* ordered K₀.₅Na₀.₅CuSe [P-3m1]: WC computed E_g (direct) 0.275 eV
* RbBaBi [P6₃/mmc], on the lattice of RbBaSb: HSEsol computed E_g (direct) 0.602 eV
* Ca₄Bi₂O [I4/mmm], +1.5% shear strain between [100] and [001]: EV93 computed E_g (direct) 1.165 eV
* LiInO2 [P3m1], on the lattice of LiTlO2: r2SCAN computed E_g (direct) 2.682 eV
* InSbSeTe₂ [C2/m]: HSE12s computed E_g (direct) 0.287 eV
* Sr₆S₅Te [C2/m]: evGW@r2SCAN computed E_g (direct) 4.438 eV
* CsK₂Br₃ [Immm]: GW (G0W0 from HSE06) computed E_g (direct) 7.181 eV
* HfZr₂C₃ [P3m1]: rSCAN computed E_g (direct) 0.611 eV